Computed values

crystal, space group, case, theory, remark, result
La9Co2Sn3, #164, "neutral Co vacancy, 28 atoms/cell", HSEsol, -, density of states N(E) averaged over approximately E_F ± 0.4 eV 0.771 states/eV per atom
Y2RhZn6, P-3m1, "(11-20) surface, 11.1 Å film", DFT (r2SCAN), -, mean NN distance 2.609 Å; film thickness measured between the outermost atomic centers 10.78 Å; minimum atomic pair distance r_min 2.455 Å
ordered LiMg0.5Cd0.5Bi, #115, "Ag-for-Mg substitution, substitution level 1/4", AM05, doubtful: it includes the strain energy of another functional's geometry, substitutional energy 0.92 eV
(110)-oriented RhNi4 surface, #139, 7.2 Å thick layer, hybrid DFT (HSE06), doubtful: it includes the strain energy of another functional's geometry, surface energy γ 1.72 J/m²
Pd8Si2P, #2, "neutral Pd antisite on the Si site, 33-atom supercell, elemental reference states", DFT (PBEsol), -, E_f 3.24 eV
ordered AlP0.5As0.5, #29, "S-for-As substitution, substitution level 1/8", DD-RSH-CAM, -, computed maximum bandgap in the neighbourhood of the Fermi energy 0.522 eV; computed ε(lowest unoccupied) − ε(highest occupied) 0.434 eV; net magnetic moment of the simulation cell (spin only) 1 μ_B; largest local magnetic moment (spin contribution) 0.099 μ_B
ordered Zr2GaSe1.5S2.5, #8, -, DFT (r2SCAN), -, computed band gap 0.00 eV
rhombohedral lanthanum gallium oxide, -, "Eu-for-La substitution, substitution level 1/8", DFT (PBEsol), -, a-axis lattice constant 5.517 Å; lattice constant c 13.24 Å; mean dopant–neighbour distance over the 3 closest atoms 2.345 Å; relative change in volume per atom -0.441 %
PdNb2S2Se4, #12, -, rVV10, -, density of states N(E) averaged over approximately E_F ± 0.2 eV 0.194 states/eV per atom
ScBiSe3, P21/m, "(010) surface, 7.9 Å film", DFT (r2SCAN), -, electron affinity (EA) 4.16 eV
Rh7In, #225, "Cd-for-In substitution, substitution level 1/4", MS0, doubtful: it includes the strain energy of another functional's geometry, substitutional energy 1.12 eV
TaSi3C4, #38, "neutral Si vacancy (site 1 of 2), 32 atoms/cell", DFT (r2SCAN), "doubtful: the average over energy may be far from the value at the Fermi level itself, and can even change the other way", density of states N(E) averaged over approximately E_F ± 0.4 eV 0.080 states/eV per atom
CaCoGa4, #63, -, SevenNet-0 (machine-learned potential), -, formation energy -0.40 eV/atom
Hf4RhCu, #123, -, DFT (r2SCAN), -, formation energy -0.39 eV/atom
CdAl4P4Se, #160, "neutral Al vacancy (site 4 of 4), 40 atoms/cell", SOGGA, -, net magnetic moment of the simulation cell (spin only) 1 μ_B; largest local magnetic moment (spin contribution) 0.120 μ_B
HfO, P-62m, -, DFT (LDA), -, density of states N(E) averaged over approximately E_F ± 0.4 eV 0.062 states/eV per atom